With DFT-PBEsol, we obtain for Cu2 Li1 S2 Se2 V1 (P2, monoclinic) an enthalpy of formation of -0.71 eV/atom. With DFT (LDA), we obtain for Cd2 Pt1 (Fm-3m, cubic) an enthalpy of formation of -0.13 eV/atom. With r2SCAN+D3(BJ), we obtain for WMo3SSe7 (P3m1) an enthalpy of formation of -0.75 eV/atom. With DFT-PBEsol, we obtain for Al1 Ba2 Br1 O3 (P4/nmm, tetragonal) an enthalpy of formation of -2.77 eV/atom. With BEEF-vdW, we obtain for beta-CuCNS (P63mc, hexagonal) an enthalpy of formation of 0.09 eV/atom. Calculations on As1 Mg1 Tl1 (P4/nmm, tetragonal) with DFT-PBEsol yield an enthalpy of formation of -0.31 eV/atom. Calculations on Cd2 S4 Sn1 (I-42m, tetragonal) with DFT-PBEsol yield an enthalpy of formation of -0.51 eV/atom. With MS0, we obtain for zinc molybdenum oxide (P21/c, monoclinic) (remark: doubtful: it includes the strain energy of another functional's geometry) an enthalpy of formation of -1.90 eV/atom. Experimentally, ZnMoO4 (P-1) has a formation enthalpy of -1139.7 kJ/mol. Calculations on Cd1 O6 Te1 Ti1 (P312, trigonal) with SevenNet-0 (machine-learned potential) yield an enthalpy of formation of -1.77 eV/atom. Calculations on KPbIrH6 (F-43m) with r2SCAN+rVV10 yield an enthalpy of formation of -0.21 eV/atom. With DFT-PBEsol, we obtain for La2 N1 O3 Pd2 (Fmmm, orthorhombic) an enthalpy of formation of -1.67 eV/atom. With rVV10, we obtain for Al1 Ga1 In2 O6 (Cm, monoclinic) an enthalpy of formation of -2.06 eV/atom.